First-principles data

formula, symmetry, system, method, remark, result
L11 NiCu, R-3m, "(11-20) surface, 6.2 Å film", optB88-vdW, -, WF 4.4 eV
C54 Al2Ru, -, "neutral Al monovacancy (VAl), calculated in a cell of 24 atoms", DFT (r2SCAN), -, average outward relaxation of the first-neighbor shell around the defect -0.068 Å; largest displacement magnitude among host-lattice atoms 0.233 Å
tetragonal NbTiSr2O6, P4/mmm, -, DFT (PBE), -, formation enthalpy -3.0 eV atom⁻¹
hcp Ag, -, -0.75% biaxial strain in the (0001) plane, DFT (PBE), -, average DOS within approximately ±0.4 eV of the Fermi level 0.283 states/eV per atom
Sn2SeSO8, -, two-dimensional structure, DFT (PBE), doubtful, ionization energy 7.6 eV
rock-salt TaC, Fm-3m, -, PW91, -, average DOS within approximately ±0.4 eV of the Fermi level 0.319 states/eV per atom
Li, -, "(110) film, about 11 Å thick", DFT (PBEsol), -, calculated band gap 0.0 eV
monoclinic Sb2S3, C2/m, "two-dimensional structure, number of layers: 2", PBEsol+D3, -, EA 4.8 eV